First-principles data

α-Al2O3 in R-3c, no. 167, Ca-F pair (Ca_Al–F_O), charge +2, spin 1, about C1 symmetry, nucleus: Ca with 1 F at 2.10 Å and 5 O at 2.14 to 2.28 Å, part of the defect, 4.06 Å from the atom with the most spin; PBEsol on HSE06 geometries (remark: the sign means little, as η is near 1); C_Q(⁴³Ca): 1.75 MHz